compound & system & method & remark & lower limit of log10 of the uptake-rate ratio Cu(111)/SiOCH at 150 °C & lower limit of log10 of the uptake-rate ratio Cu(111)/SiOCH at 250 °C & lower limit of log10 of the uptake-rate ratio Cu(111)/SiOCH at 350 °C & upper bound on log10 of the uptake-rate ratio, Cu(111) to SiOCH, at 150 °C & upper bound on log10 of the uptake-rate ratio, Cu(111) to SiOCH, at 250 °C & upper bound on log10 of the uptake-rate ratio, Cu(111) to SiOCH, at 350 °C \\
\hline
bare Cu(111) versus methylated amorphous SiO$_{2}$ (a model of SiOCH), with 2.8 Si-CH$_{3}$ and 1.4 OH per nm² & initial uptake of Co(CO)3(NO) with no inhibitor, precursor at 10 Pa & transition-state theory on rev-vdW-DF2//r2SCAN+rVV10 (no better than guessing on published processes) & this method missed its lab check on sticking probabilities; first steps on ideal surfaces, not a film's selectivity; one patch of a glass that a learned potential made; the limits are for a further step that takes 1 s or no time; the slab may have a lower form; this approach missed its lab check on selectivity & 12.8 & 7.8 & 4.6 & 16.5 & 13.4 & 11.2 \\